Calculated properties

| compound | case | method | remark | result |
|---|---|---|---|---|
| SiOCH model surface of methylated a-SiO2 (2.8 Si-CH3/nm², 1.4 OH/nm²) | reaction O-H* + acetone → O-(acetone·H)*, A = 1.45 nm², P = 10 Pa | transition-state theory on ωB97M-V//r2SCAN+rVV10 | r2SCAN+rVV10 missed its lab check on sticking probabilities; one patch of a glass that a learned potential made; the slab may have a lower form | activation energy for reaction out of the adsorbed state from the Arrhenius equation at 250 °C 1.92 eV; log10 of the surface reaction rate constant relative to the adsorbed state, k in s⁻¹, T = 250 °C -6.4; lg(k_rev/s⁻¹), T = 250 °C -0.9; log10(forward TOF / s⁻¹) at 250 °C, without the back reaction -11.7 |
| NH2/NH-terminated amorphous Si3N4 (4.3 NH2/nm², 4.3 NH/nm²) | reaction [C5H7O2]* + RuCpEt(CO)2 → [C5H7O2]Ru(C5H5)Et(CO)* + CO (RuCpEt(CO)2 = dicarbonyl(cyclopentadienyl)(ethyl)ruthenium) at a full inhibitor layer of acetylacetone (enol) (bound by Hacac + NH2* → C5H7O2* + NH3; 3.4 per nm²), A = 1.16 nm², P = 10 Pa | transition-state theory on rev-vdW-DF2//r2SCAN+rVV10 | not checked against measurements; an unconfirmed saddle; its edge-sharing tetrahedra may be unusually reactive; one patch of a glass that a learned potential made; the slab has a lower form; with estimated vibrations | activation energy for reaction out of the adsorbed state from the Arrhenius equation at 250 °C 2.15 eV; log10 of the surface reaction rate constant relative to the adsorbed state, k in s⁻¹, T = 250 °C -9.3; lg(k_rev/s⁻¹), T = 250 °C 9.1; base-10 logarithm of the reactive sticking coefficient, 250 °C -22.7 |
| clean W(110) | reaction MoCl5 → MoCl4* + Cl* at a full inhibitor layer of acetylacetone (enol) (bound by Hacac → C5H7O2* + ½ H2; 2.7 per nm²), less one molecule per cell,, A = 1.48 nm², P = 10 Pa | transition-state theory on optB88-vdW//r2SCAN+rVV10 | not checked against measurements; from a constrained structure, not a true saddle; other bonds change too; with estimated vibrations | activation energy for reaction out of the adsorbed state from the Arrhenius equation at 400 °C 0.40 eV; log10 of the surface reaction rate constant relative to the adsorbed state, k in s⁻¹, T = 400 °C 10.2; log10(forward TOF / s⁻¹) at 400 °C, without the back reaction 4.1 |
| amorphous Al2O3 with 7.2 OH per nm² | reaction O-H* + Ta(NMe2)5 → O-Ta(NMe2)4* + HNMe2 (Ta(NMe2)5 = pentakis(dimethylamido)tantalum), 1.11 nm² cell, gas at 10 Pa | transition-state theory on optB88-vdW//r2SCAN+rVV10 | r2SCAN+rVV10 missed its lab check on sticking probabilities; crowded by its periodic images; includes a rearrangement of the surface; one patch of a glass that a learned potential made; other bonds change too; the slab has a lower form | activation energy for reaction out of the adsorbed state from the Arrhenius equation at 250 °C 0.26 eV; log10 of the surface reaction rate constant relative to the adsorbed state, k in s⁻¹, T = 250 °C 12.7 |
| clean Ru(0001) | reaction Ru(cymene)(chd) → C16H21Ru* + H* (by C-H scission; Ru(cymene)(chd) = (1,3-cyclohexadiene)(p-cymene)ruthenium) at a full inhibitor layer of bis(dimethylamino)dimethylsilane (bound by SiMe2(NMe2)2 → SiC6H17N2* + ½ H2; 1.9 per nm²), A = 1.57 nm², P = 10 Pa | transition-state theory on rev-vdW-DF2//r2SCAN+rVV10 | not checked against measurements; an unconfirmed saddle; the inhibitors move aside, over an unknown barrier; with estimated vibrations | activation energy for reaction out of the adsorbed state from the Arrhenius equation at 250 °C 1.94 eV; log10 of the surface reaction rate constant relative to the adsorbed state, k in s⁻¹, T = 250 °C -6.4; lg(k_rev/s⁻¹), T = 250 °C 7.9; base-10 logarithm of the reactive sticking coefficient, 250 °C -20.3 |
| clean TiN(100) surface | reaction [C2H3O2]* + MoCp2H2 → H* + [C2H3O2]MoH(C5H5)2* (MoCp2H2 = bis(cyclopentadienyl)dihydridomolybdenum) at a full inhibitor layer of acetic acid (bound by AcOH → C2H3O2* + ½ H2; 5.6 per nm²), A = 1.78 nm², P = 10 Pa | transition-state theory on r2SCAN+rVV10 | not checked against measurements; a higher saddle may lie on the way; an unconfirmed saddle; with estimated vibrations | activation energy for reaction out of the adsorbed state from the Arrhenius equation at 250 °C 3.17 eV; log10 of the forward prefactor in s⁻¹ at 250 °C, with the adsorbed state as the initial state 12.3; log10 of the surface reaction rate constant relative to the adsorbed state, k in s⁻¹, T = 250 °C -18.3; lg(k_rev/s⁻¹), T = 250 °C 1.9; log10(forward TOF / s⁻¹) at 250 °C, without the back reaction -26.9 |
| amorphous HfO2 with 6.7 OH per nm² | reaction C4H10O3P* + H2 → BuPO3H2 + H* at a full inhibitor layer of butylphosphonic acid (bound by BuPO3H2 + OH* → PC4H10O3* + H2O; 3.3 per nm²), 1.19 nm² cell, gas at 10 Pa | transition-state theory on rev-vdW-DF2//r2SCAN+rVV10 | r2SCAN+rVV10 missed its lab check on layers' densities and losses; one patch of a glass that a learned potential made | activation energy for reaction out of the adsorbed state from the Arrhenius equation at 250 °C 1.93 eV; log10 of the surface reaction rate constant relative to the adsorbed state, k in s⁻¹, T = 250 °C -10.1; base-10 logarithm of the reactive sticking coefficient, 250 °C -28.3 |